When C4H12CuN10O2 (space group P21/c) is calculated with r²SCAN+rVV10, the enthalpy of formation is -0.20 eV atom⁻¹. We ran r²SCAN on GdFeCoSi2 (space group I-4m2, No. 119) and found that its enthalpy of formation is -0.62 eV atom⁻¹. We ran r²SCAN+rVV10 on Tl3La2ScS6 (space group C2/m, No. 12) and found that its enthalpy of formation is -1.67 eV atom⁻¹. When K2Li2CdF6 (space group C2/m, No. 12) is calculated with r²SCAN, the enthalpy of formation is -2.85 eV atom⁻¹.